Simulation summary

According to B1WC, Cs1 I4 K2 Rb1 (space group P2/m) (2 GPa) has a calculated E_g (direct) of 5.082 eV.
According to PBEsol+DMFT, ZnMoN2 (space group P63mc) (+2% biaxial strain in the (10-10) plane) has a maximum long-time d-shell magnetic moment in the paramagnetic phase of 0.035 μB and a max. instantaneous d moment of 1.661 μB.